Crystal	Symmetry	Functional	Remark	ΔE_mix vs. P-3m1 NbS2 and P-3m1 WS2 [meV/atom]
NbWS4	P2/m, #10	rVV10	doubtful: the cell and its end members may not have kept one structure	-0.565